Simulation summary

1. Al₃Ca₃Ge₂Pd (P31m, #157), Si(Ge) center, 1 out of 6: HSE06 substitution energy 0.3 eV
2. SbTeU (P4/nmm, #129), Zr(U) center, 1 out of 8: PBEsol lattice parameter along the a axis 4.232 Å, lattice parameter c 8.811 Å, average distance from the dopant site to its 9 nearest neighbors 3.084 Å, per-atom volume change ΔV/V0 -0.910 %